DFT results

orthorhombic Cu₂HgSiSe₄ [Pmn2₁, #31], Nb incorporated on the Si sublattice, 1 out of 4
functional: r2SCAN
total spin magnetic moment of the cell: 0.997 Bohr magnetons
max. atomic spin moment ms: 0.605 Bohr magnetons

B4P2AsSb [R3m]
functional: PBEsol
elastic Debye temperature θD: 712.4 K

hexagonal CrAl₃(0001) surface [P6₃/mmc, #194], 4.5 Å thick
functional: PBEsol+SOC
computed bandgap: 0.00 eV

orthorhombic B₇N₄P₃ [Imm2, #44], C incorporated on the N sublattice (site 3 of 4), x_C = 25%
functional: HSE06
computed E_LUMO − E_HOMO: 0.000 eV

cubic BaCaY₄O₈ [F4̄3m, #216]
functional: HSE06
mass per unit volume: 4.710 g/cm³
mean distance to the closest neighbouring atom: 2.295 Å
cell length a: 9.769 Å
average nearest-neighbor distance around Ba (CN = 4): 2.467 Å
average nearest-neighbor distance around Ca (CN = 4): 2.335 Å

rhombohedral Sc₂VAlO₆ [R3, #146]
functional: r2SCAN
remark: doubtful
computed widest gap in the density of states around EF: 2.334 eV

HgZn3S4 [Pm], neutral S vacancy (site 4 of 4), 32-atom cell, from the pure elements
functional: r2SCAN
energy of formation: 1.44 eV

orthorhombic ZnP₂(010) surface [Pna2₁, #33], 10.2 Å thick
functional: r2SCAN
γ_surf: 1.26 J m-2